formula & system & functional & remark & nuclear quadrupole coupling constant C_Q of ¹⁷O [MHz] & asymmetry η$_{Q}$ of the quadrupole coupling tensor \\
\hline
a-InGaZnO$_{4}$ model prepared by cooling at 270 K/ps & O atom (bonded to 2 In, 1 Ga and 1 Zn; to 1 In, 1 Ga and 1 Zn without the defect; 3.87 Å from the defect) at an O vacancy (charge +2; the missing O was bonded to 1 In, 1 Ga and 2 Zn; nearest metals Ga at 2.2 Å, In at 2.4 Å, Zn at 2.7 Å, Zn at 2.9 Å and Ga at 3.3 Å) & DFT-r2SCAN & such values missed their lab check; a learned potential made the glass & -2.75 & 0.60 \\